formula	symmetry	system	functional	remark	surface energy [J/m2]
W2SeS3	P3m1	(01-13) surface	r2SCAN+rVV10	may be polar	1.28
CsMgSbTe3(001)	Cmc2_1	-	r2SCAN+rVV10	may be polar	0.60